When a 2D sheet of PdPtSe₂TeS is calculated with DFT (PBE) (remark: doubtful), the EA is 3.97 eV.

When a (11-20) slab of Al₄PAs₂Sb (thickness ≈ 8 Å, indices referred to the ordered cell, N substituted for the outermost Sb) is calculated with PBE+D4, the EA is 4.01 eV.

When the (010) surface plane of In₂YN₃ (No. 71) (film 7.2 angstroms in thickness) is calculated with PBE0@PBE, the EA is 3.08 eV.

When the (010) surface plane of GaIn₃P₄ (No. 8) (film 6.1 angstroms in thickness) is calculated with r2SCAN+rVV10, the EA is 4.63 eV.